Simulation summary

We ran TASK on V_O with added N near the a-HfO2/a-InGaZn4O7 interface (1.0 Å from interface 1 on the amorphous HfO2 side) (remark: one site in one model; a metastable level in HSE06; the same calculation in HSE06 missed its lab check) and found that its (0/-1) charge transition level above the a-InGaZn4O7 VBM is 1.24 eV.
When interstitial H atom in the vicinity of the a-Al2O3/a-InGaZn4O7 interface (site in a-InGaZn4O7 at 4.4 Å from interface no. 2, bound to 1 O in the +1 state and to 1 In plus 1 Zn in the -1 state) is calculated with HISS (remark: one site in one model; one charge is only metastable; the glass itself may hold the carrier; its depth differs with its charge; the same calculation in HSE06 missed its lab check), the (+1/-1) charge transition level above the a-InGaZn4O7 VBM is 3.71 eV.